- LaNiO3 (Imma), Zn substituting for Ni, 1 in 8: DFT (r2SCAN) lattice constant a 5.398 Å, lattice constant b 7.644 Å, lattice constant c 5.494 Å, mean distance from the doped site to its 6 nearest neighbours 2.019 Å, change in volume per atom 0.626 %
- ZnMoO4 (P2/c, no. 13), W_Mo center, 1 out of 4: DFT (r2SCAN) lattice constant a 4.676 Å, lattice constant b 5.736 Å, lattice constant c 4.882 Å, mean distance from the doped site to its 4 nearest neighbours 1.845 Å, change in volume per atom 0.138 %
- Nb4Mo5 (I4/mmm, no. 139): DFT (r2SCAN) lattice constant a 9.649 Å, lattice constant c 3.210 Å, density 9.461 g/cm³, mean distance to the nearest neighbour 2.750 Å, mean distance from Nb to its 14 nearest neighbours 2.985 Å
- Mg2Cd4S3Se3 (P3m1, no. 156), I_Se center (next to 4 Cd), 1 out of 12: DFT (r2SCAN) lattice constant a 4.226 Å, lattice constant c 20.72 Å, mean distance from the doped site to its 4 nearest neighbours 2.995 Å, change in volume per atom 1.888 %
- L12 TiPt3 (Pm-3m, no. 221), Mn_Pt center, 1 out of 24: DFT (r2SCAN) lattice constant a 3.918 Å, mean distance from the doped site to its 12 nearest neighbours 2.753 Å, change in volume per atom -0.260 %
- xifengite (Fe5Si3), Rh_Si center, dopant: Rh, 16.7%: DFT (r2SCAN) lattice constant a 6.857 Å, lattice constant c 4.650 Å, mean distance from the doped site to its 11 nearest neighbours 2.569 Å, change in volume per atom 5.097 %
- LaAgGa2Al (I-4m2): DFT (r2SCAN) lattice constant a 4.302 Å, lattice constant c 11.04 Å
- HfZrTi4N6 (P3m1, no. 156): DFT (r2SCAN) lattice constant a 3.080 Å, lattice constant c 15.02 Å
- Rh5InAl4 (P4/mmm, no. 123), Tl_Al center (site 1 of 2), 1 out of 16: DFT (r2SCAN) lattice constant a 2.986 Å, lattice constant c 15.83 Å, mean distance from the doped site to its 8 nearest neighbours 2.675 Å, change in volume per atom 1.739 %
- PdZn3 (I4/mmm, no. 139): DFT (r2SCAN) lattice constant a 3.712 Å, lattice constant c 8.055 Å
- LaZn2Al2 (I4/mmm, no. 139), Ge_Al center, 1 out of 10: DFT (r2SCAN) lattice constant a 4.251 Å, lattice constant c 10.90 Å, mean distance from the doped site to its 4 nearest neighbours 2.598 Å, change in volume per atom -0.264 %
- D03 Fe3Ge, Sn_Fe center (next to 4 Fe and 4 Ge), 1 out of 24: DFT (r2SCAN) lattice constant a 5.834 Å, mean distance from the doped site to its 8 nearest neighbours 2.701 Å, change in volume per atom 4.332 %
- Ga4AlP2Sb3 (Cm, no. 8), Se_P center (next to 1 Al and 3 Ga), 1 out of 6: DFT (r2SCAN) lattice constant a 7.284 Å, lattice constant b 4.209 Å, lattice constant c 17.03 Å, mean distance from the doped site to its 4 nearest neighbours 2.640 Å, change in volume per atom 1.659 %
- Ti2Si3 (Fmmm, no. 69): DFT (r2SCAN) lattice constant a 6.890 Å, lattice constant b 7.053 Å, lattice constant c 12.05 Å
- In5Ga2AsSb6 (Cm), Al substituting for Ga (next to 1 As and 3 Sb), 1 in 6: DFT (r2SCAN) lattice constant a 7.812 Å, lattice constant b 4.503 Å, lattice constant c 25.96 Å, mean distance from the doped site to its 4 nearest neighbours 2.671 Å, change in volume per atom 0.051 %
- La2CuGa4Al3 (C222, no. 21): DFT (r2SCAN) lattice constant a 6.127 Å, lattice constant b 6.136 Å, lattice constant c 10.59 Å
- La2PdCu3Sn4 (C222), Bi substituting for Sn (site 2 of 3), 1 in 12: DFT (r2SCAN) lattice constant a 6.473 Å, lattice constant b 6.467 Å, lattice constant c 10.53 Å, mean distance from the doped site to its 4 nearest neighbours 2.760 Å, change in volume per atom 1.032 %
- Ba4MgSn (P4/mmm, no. 123): DFT (r2SCAN) lattice constant a 4.346 Å, lattice constant c 15.60 Å, density 3.902 g/cm³, mean distance to the nearest neighbour 3.670 Å, mean distance from Sn to its 8 nearest neighbours 3.609 Å
- Y7Sc7TeSe13 (R3, no. 146): DFT (r2SCAN) lattice constant a 10.56 Å, lattice constant c 19.55 Å
- CaIn2As2O7 (R32, no. 155), Ir_As center, 1 out of 6: DFT (PBEsol) lattice constant a 5.376 Å, lattice constant c 24.73 Å, mean distance from the doped site to its 3 nearest neighbours 1.835 Å, change in volume per atom -1.067 %
- PdAl (P213), Zn substituting for Pd, 1 in 16: DFT (r2SCAN) lattice constant a 4.869 Å, mean distance from the doped site to its 13 nearest neighbours 2.801 Å, change in volume per atom 0.278 %
- InAl2P3 (Cc, no. 9), S_P center (site 3 of 3), 1 out of 24: DFT (r2SCAN) lattice constant a 6.863 Å, lattice constant b 11.92 Å, lattice constant c 6.846 Å, mean distance from the doped site to its 4 nearest neighbours 2.530 Å, change in volume per atom -0.258 %
- CdIn2O4 (I41/amd, no. 141), Si_O center, 1 out of 16: DFT (r2SCAN) lattice constant a 6.622 Å, lattice constant c 9.353 Å, mean distance from the doped site to its 4 nearest neighbours 2.600 Å, change in volume per atom 4.464 %
- ZnGeO3 (Pnma), Se substituting for Zn, 1 in 8: DFT (r2SCAN) lattice constant a 5.122 Å, lattice constant b 7.262 Å, lattice constant c 5.096 Å, mean distance from the doped site to its 4 nearest neighbours 2.200 Å, change in volume per atom 2.330 %